{"formula": "N", "sg": "Cmcm", "case": "+3% uniaxial strain along [010]", "xc": "rev-vdW-DF2", "remark": "doubtful: two programs disagree under rev-vdW-DF2", "volume per atom [Å^3/atom]": 21.6}